DFT results

crystal & space group & theory & remark & enthalpy of formation [eV per atom] \\
\hline
MnCdSeTe & P3m1, trigonal & GGA-PBE & - & -0.23 \\
LiLaGeP$_{2}$ & Pmmm, orthorhombic & WC & doubtful: it includes the strain energy of another functional's geometry & -0.78 \\
Nb$_{3}$Fe$_{20}$B$_{6}$ & Fm$\bar{3}$m, cubic & GGA-PBE & - & -0.26 \\
Ta$_{3}$GeSi$_{5}$ & Cm, monoclinic & TPSS & doubtful: it includes the strain energy of another functional's geometry & -0.42 \\
Sc$_{4}$GaN$_{5}$ & R$\bar{3}$m, rhombohedral & DFT-LDA & - & -1.99 \\
Ti$_{2}$Pd$_{2}$GeSi & Pmn2$_{1}$, orthorhombic & revTPSS & doubtful: it includes the strain energy of another functional's geometry & -0.86 \\
TaCrN2 & P3m1 & GGA-PBE & - & -0.60 \\
MoTiHf$_{2}$O$_{8}$ & Cm, No. 8 & PW91 & doubtful: a missing or small moment may come from starting with too little spin, or none & -2.95 \\
SnGe$_{3}$ & P6$_{3}$mc, hexagonal & LAK & doubtful: it includes the strain energy of another functional's geometry & 0.07 \\
CrNbO$_{4}$ & Cmmm, orthorhombic & LAK & doubtful: it includes the strain energy of another functional's geometry & -2.69 \\
Sn$_{2}$CuO$_{3}$ & P4/nmm, tetragonal & GGA-PBEsol & doubtful: it includes the strain energy of another functional's geometry & -1.04 \\
MnPS3 & C2/m & RPBE & not the ground state; doubtful: it includes the strain energy of another functional's geometry & -0.33 \\
NaBiS$_{2}$ & Cccm, orthorhombic & MACE-MPA-0 (machine-learned potential) & - & -0.75 \\
ZrTiCo$_{2}$Sb$_{2}$ & P$\bar{4}$m2, tetragonal & GGA-PBEsol & - & -0.75 \\
Al$_{2}$PAs & R3m, rhombohedral & SevenNet-l3i5+D3(BJ) (machine-learned potential) & - & -0.52 \\
V$_{2}$SeS & P$\bar{6}$m2, hexagonal & MACE-MPA-0 (machine-learned potential) & not the ground state; doubtful: it relaxed to a cell whose proportions differ from the given one's by over 8% & -0.64 \\